DFT results

According to r2SCAN, Rb2SF6 in R3m, #160 has a density of 3.38 g/cm³, an energy above competing phases of 68 meV/atom and a cohesive energy of 3.31 eV/atom.
According to r2SCAN, EuHF3 in P2_1/m, #11 has a density of 5.85 g/cm³ and a cohesive energy of 4.59 eV/atom.
At the r2SCAN level, PrMn2As3O12 in P3, #143 shows a density of 5.47 g/cm³ and an energy above competing phases of 35 meV/atom.
At the r²SCAN+D4 level, PNH3Br3 in P-1, #2 shows a density of 2.98 g/cm³.
According to r2SCAN, AgPbF6 in P-1, #2 has a density of 5.81 g/cm³, an energy above competing phases of 2 meV/atom and a cohesive energy of 3.15 eV/atom.
According to r²SCAN+rVV10, NaLuTe2 in R-3m, #166 has a density of 6.27 g/cm³, an energy above competing phases of -108 meV/atom and a cohesive energy of 4.17 eV/atom.
According to r2SCAN, PoOS in P4/nmm, #129 has a density of 8.53 g/cm³ and a cohesive energy of 3.14 eV/atom.
According to r²SCAN+rVV10, Cs3AuBr2 in Immm, #71 has a density of 4.49 g/cm³, an energy above competing phases of 65 meV/atom and a cohesive energy of 2.93 eV/atom.
At the r²SCAN+U level, NaNiMoF6 in P321, #150 shows a density of 4.15 g/cm³ and an energy above competing phases of 9 meV/atom.
At the PBE level, MoOsB4 in P-6m2 shows a density of 9.82 g/cm³, an energy above competing phases of 24 meV/atom, a cohesive energy of 6.92 eV/atom and a states at Fermi level of 0.30 per eV per atom.
According to r2SCAN, Li2Mn2OTe2 in P21/m has a density of 5.13 g/cm³, an energy above competing phases of 29 meV/atom and a cohesive energy of 3.62 eV/atom.
According to r²SCAN+U, Mn5O8 in R-3m, #166 has a density of 4.81 g/cm³ and an energy above competing phases of -2 meV/atom. When Mn5O8 (monoclinic, C2/m) is measured, the density is 4.85 g/cm³ (293 K).
At the r2SCAN level, RhSi (rhodium silicide) in P4/mmm, #123 shows a density of 8.48 g/cm³, a cohesive energy of 5.58 eV/atom and a states at Fermi level of 0.58 per eV per atom. As measured, RhSi (cubic, P213) has a density of 8.513 g/cm³.
According to r2SCAN, VCrB in Cmcm, #63 has a density of 6.17 g/cm³, an energy above competing phases of 81 meV/atom, a cohesive energy of 5.31 eV/atom and a states at Fermi level of 0.16 per eV per atom.
At the r²SCAN+U level, CoPt3O4 in C2/c shows a density of 12.48 g/cm³, an energy above competing phases of 224 meV/atom and a states at Fermi level of 0.17 per eV per atom.
At the r2SCAN level, La4Cu2S3 in P-3m1 shows a density of 5.95 g/cm³, an energy above competing phases of 27 meV/atom, a cohesive energy of 5.26 eV/atom and a states at Fermi level of 0.60 per eV per atom.
According to vdW-DF-cx, AsTe in C2/m, #12 has a density of 6.20 g/cm³, an energy above competing phases of 81 meV/atom and a states at Fermi level of 0.31 per eV per atom.
According to r²SCAN+rVV10, BiCdS2Cl in Pnma, #62 has a density of 5.92 g/cm³, an energy above competing phases of -31 meV/atom and a cohesive energy of 3.11 eV/atom.
According to r2SCAN, La2CeO5 in Pbam has a density of 7.06 g/cm³, an energy above competing phases of 28 meV/atom and a cohesive energy of 6.92 eV/atom.
At the r²SCAN+rVV10 level, Mn3TiO2N2 in Pmn2_1, #31 shows a density of 4.57 g/cm³, an energy above competing phases of 93 meV/atom and a cohesive energy of 5.42 eV/atom.
According to r2SCAN, YThFe4Ge4 in P4/mmm, #123 has a density of 8.00 g/cm³, a cohesive energy of 4.87 eV/atom and a states at Fermi level of 0.265 per eV per atom.
At the r²SCAN+D4 level, NSF in Cm, #8 shows a density of 1.82 g/cm³. When NSF (tetragonal, P-421c) is measured, the density is 2.326 g/cm³ (293 K).
According to r2SCAN, BaTa2O6 in Fm-3m has a density of 7.78 g/cm³, an energy above competing phases of 76 meV/atom and a cohesive energy of 7.06 eV/atom. In experiments on BaTa2O6 (hexagonal, P6/mmm), the density is 7.65 g/cm³ (experimental density).
According to r2SCAN, alpha-strontium aluminate has a density of 3.56 g/cm³, an energy above competing phases of -7 meV/atom and a cohesive energy of 6.23 eV/atom.